Crystal & System & Functional & Remark & Log10 of the rate constant of crossing the barrier in s⁻¹ (from the adsorbed state, 25 °C) & Log10 of the rate constant of crossing the barrier in s⁻¹ (from the adsorbed state, 250 °C) & Log10 of the rate constant of crossing the barrier in s⁻¹ (from the adsorbed state, 600 °C) \\
\hline
amorphous SiO2 with 4.1 Si-CH3 per nm² & etch step (*O)2Si(CH3)2 + H2O(g) → (*O)2Si(CH3)(OH) + CH4(g) (H2O replacing CH3), at the Si that starts bonded to O at 1.64, O at 1.65, C at 1.84 and C at 1.85 Å, whose 1.85 Å bond breaks, 1.45 nm² cell & transition-state theory on HSE06-D3(BJ)//r²SCAN+rVV10 with a ωB97M-V cluster correction & r2SCAN+rVV10 missed its lab check on barriers; may include the release of crowding strain; one patch of a glass that a learned potential made; one site of one small amorphous model & -28.2 & -11.4 & -2.5 \\